Simulation summary

compound & symmetry & functional & result \\
\hline
Ba8 C1 Ge7 O24 & P1, triclinic & HSE06 & ΔH_f -2.3 eV atom⁻¹ \\
Sc3MoO6 & R-3 & r2SCAN & ΔH_f -3.3 eV atom⁻¹ \\
Co1 Fe8 O16 Zn3 & P-4m2, tetragonal & HSE06 & D_calc 5.29 g/cm^3; formation energy with respect to competing phases 3 meV per atom \\
Br1 Sb1 Zn1 & Cmcm, orthorhombic & rev-vdW-DF2 & sliding energy barrier 5.60 meV/Å^2; interlayer slip barrier (harder-to-shear interface if there are two) 5.60 meV/Å^2 \\